Simulation summary

The recoil ejection of HfCl3 from the surface of a-HfO2, initially bare, with O swapped for 2 Cl at 7.5 nm⁻² (outward momentum normal to the surface imparted to the entire HfCl3 moiety, attached via 3 Hf–Cl bonds with its Hf lying 1.39 Å beneath the topmost atom, 1.19 nm² simulation cell, 0 K) was studied in r2SCAN meta-GGA (remark: a learned potential made the glass; on a coarse k-mesh that may miss the band edges), where its calculated Eg (slab, before recoil) equals 3.47 eV. Within r2SCAN meta-GGA, the recoil ejection of Ga from the surface of GaN(0001) at an F coverage of 3/4 relative to the outermost Ga atoms (Ga kicked along the outward surface normal, bonded by 3 Ga-N and 2 Ga-F bonds, 1.78 Å beneath the topmost atom, 1.05 nm² supercell, T = 0 K) (remark: on a coarse k-mesh that may miss the band edges) is found to have a calculated Eg (slab, before recoil) of 2.51 eV.